First-principles data

1T-HfS2 [P-3m1], Fe substituting for Hf, 1 in 9 by LDA -> total magnetization of the cell 2.001 μB, largest atomic spin magnetic moment 1.832 μB
orthorhombic WO2 (tungsten dioxide) [Pbcn] by r²SCAN -> formation enthalpy -2.1 eV/atom; vs experimental value: WO2 (monoclinic, P21/c): formation enthalpy -589.5 kJ/mol (298 K)